DFT results

Task: estimate the PBE0 result for Cs2Mg2Au2Se3S (Cm) (remark: doubtful: it includes the strain energy of another functional's geometry).
Answer: CsMgAuS2–CsMgAuSe2 mixing energy (Cmme endmembers as reference) 1.255 meV per atom